Simulation summary

[ωB97X-D3(BJ)] gaseous SrI, name: strontium monoiodide (remark: the neutral has a lower form): Sr–I distance = 2.862 Å